Calculated properties

titanium gallium carbide (Ti6Ga2C) (No. 225)
functional: r2SCAN
remark: doubtful: it includes the strain energy of another functional's geometry
E_f: -0.52 eV/atom

intermetallic Ti3Fe4Ga(110) surface (No. 123), 6.2 Å thick layer
functional: PBEsol
total magnetic moment per atom: 0.39 μ_B/atom

sodium mercury fluoride (Na3HgF6) (No. 146), Vac_Na^{0} (site 1 of 3), 30-site supercell
functional: HSE06
remark: doubtful: the average over energy may be far from the value at the Fermi level itself, and can even change the other way
density of states within about 0.4 eV of the Fermi energy: 0.547 states/eV per atom

Heusler TiCo2Si
functional: PBEsol+SOC
total magnetic moment per atom: 0.49 μ_B/atom
experiment: saturation moment per atom = 0.49 μB (L2_1)